formula & symmetry & case & method & incompressibility [GPa] & measured \\
\hline
Li₄Ge₄AsP₃ & R3m, rhombohedral & - & HSE06 hybrid DFT & 40 & - \\
In2Al4P3As3 & P3m1 & - & GFN1-xTB (tight binding) & 66 & - \\
CaGeO & P4/nmm, tetragonal & - & GGA-PBEsol & 66 & - \\
Hg₄S₃Se & Pmn2₁, orthorhombic & - & Stillinger-Weber (force field) & 64 & - \\
HfRuCoSi & F4̄3m, cubic & - & GGA-PBEsol & 224 & - \\
Nb₂PtAu & Cmmm, orthorhombic & - & GGA-PBEsol & 229 & - \\
LaNiAuGa & R3m & - & SevenNet-0 (machine-learned potential) & 95 & - \\
zinc-blende CdTe & F4̄3m, cubic & pressurized to 3 GPa & GGA-PBEsol & 56 & CdTe (zincblende, F-43m) at ambient pressure: bulk modulus 44.5 GPa \\
Ca3AlGaAs4 & C2 & - & PET-OMat-S (machine-learned potential) & 48 & - \\
NaLi₃Te₂ & P4̄m2, tetragonal & - & PET-MAD-S 1.6+D3(BJ) (machine-learned potential) & 27 & - \\
RhClBr₂ & C2/m, monoclinic & - & rVV10 & 26 & - \\
GeSi4C & Cm & - & PET-OMAD-S (machine-learned potential) & 110 & - \\
Ta₂NbIn & P4/mmm, tetragonal & - & MACE-MPA-0 (machine-learned potential) & 162 & - \\
Al4SiGe3P4 & Cm & - & GGA-PBEsol & 81 & - \\
TaW₂Mo & Immm, orthorhombic & - & PET-OMAD-S (machine-learned potential) & 259 & - \\
Sc2Se2Te & Immm & - & PET-OMAD-S (machine-learned potential) & 42 & - \\
Al3GaN3P & Cm & - & PET-MAD-S 1.6 (machine-learned potential) & 158 & - \\
Ga₄AlAs₅ & I4̄, tetragonal & - & GGA-PBEsol & 70 & - \\
Sc₃BSn & Pm3̄m, cubic & - & GGA-PBEsol & 89 & - \\
MnNiAl & P4/nmm & - & HSE06 hybrid DFT & 191 & - \\
La₂Rh₃Ge & R3̄m, rhombohedral & - & HSE06 hybrid DFT & 128 & - \\
SrMgSn & Pnma, orthorhombic & - & GGA-PBEsol & 40 & - \\
InSi₅ & P4/mmm, tetragonal & - & PET-OMAD-S (machine-learned potential) & 72 & - \\
TiMoTe₄ & P6̄m2, hexagonal & - & DFT-LDA & 46 & - \\
Cd₂Al₂Se₅ & P3̄m1, trigonal & - & DFT-LDA & 42 & - \\
BaPt₂As & I4̄2d, tetragonal & - & HSE06 hybrid DFT & 76 & - \\
In₅GaN₅As & P3m1, trigonal & - & GGA-PBEsol & 113 & - \\
VFeP & P6₃/mmc, hexagonal & - & HSE06 hybrid DFT & 260 & - \\
BaMgSi & Pnma & - & GGA-PBEsol & 38 & - \\
Ca₂Sc₆O & Fm3̄m, cubic & - & GGA-PBEsol & 42 & - \\
MgCuSi & P4/nmm & - & GGA-PBEsol & 89 & - \\
Ti2Zr2N3 & C2/m & - & MACE-MPA-0 (machine-learned potential) & 203 & - \\